At the HSE06 level, Zr2VAl3 (space group R-3m) shows a formation energy of -0.53 eV/atom.